DFT results

HfNbSe4 (space group P-4m2) / MACE-MPA-0 (machine-learned potential) / formation enthalpy -0.7 eV/atom